Calculated properties

- Cd2ZnSe3 (P3m1, trigonal): Stillinger-Weber (force field) shear modulus (Hill average) 30.12 GPa, Young's modulus (Hill average) 77.00 GPa, elastic constant C11 107.9 GPa, elastic constant C12 39.78 GPa, elastic constant C13 32.84 GPa, elastic constant C33 96.38 GPa
- FePt3 (P4/mmm, tetragonal), (001)-plane biaxial strain: +0.75%: CHGNet 0.3.0 (machine-learned potential) energy relative to the unstrained cell 0.699 meV/atom, mean in-plane stress, positive in tension 0.996 GPa
- Rb2Hf2O5 (P4/mmm, tetragonal): HSE06@PBE theoretical band gap 3.55 eV
- SnGe3Se4 (Pm, monoclinic): GLLB-SC theoretical band gap 1.15 eV
- Ge3Si3N8 (R3, rhombohedral), under biaxial strain of -3.6% in the (0001) plane, other dimensions fixed: PBEsol mean distance to the nearest neighbour 1.736 Å, shortest distance from N to its first shell of neighbours 1.708 Å, longest distance from N to its first shell of neighbours 1.830 Å
- Si2CGe (Pm, monoclinic), at 4.5 GPa: SCAN density of states within about 0.2 eV of the Fermi level 0.059 states/eV per atom
- Al6PAs3Sb2 (Pmm2, orthorhombic): r2SCAN (remark: doubtful: it includes the strain energy of another functional's geometry) formation energy -0.48 eV per atom
- zinc blende aluminum antimonide, (111)-plane biaxial strain: +1%: PBE theoretical band gap 1.01 eV [measured: unstrained AlSb (F-43m): band gap = 1.62 eV (300 K)]
- Ba2ZrTiO6 (Fm-3m, cubic), at 2.5 GPa: PBE volume 13.8 Å³ per atom
- InGa3Al2Sb6 (Cm, monoclinic), -2.4% strain along the [010] axis, no transverse cell relaxation: HSE06@PBE theoretical smallest direct gap 0.873 eV
- In2GaN3 (P3m1), -4.5% biaxial strain in the (0001) plane: PBEsol lattice constant a 3.263 Å, lattice constant c 17.24 Å, density 7.134 g/cm³, mean distance to the nearest neighbour 2.012 Å, shortest distance from Ga to its first shell of neighbours 1.907 Å, longest distance from Ga to its first shell of neighbours 1.987 Å
- Sb2STe2 (Cm): r²SCAN+D3(BJ) lattice constant a 14.84 Å, lattice constant b 4.094 Å, lattice constant c 10.15 Å, density 5.736 g/cm³, mean distance to the nearest neighbour 2.711 Å, β of the conventional cell 94.12 °